DFT results

* polar o-HfO2 with 6.25% of the cations replaced by Sr and 3.12% of the O sites left vacant as compensation, film orientation (001), 0% biaxial strain, Hf30Sr2O62 simulation cell, one quasi-random structure: r2SCAN+rVV10 mean polar displacement of the anions from their fluorite sites 0.278 angstrom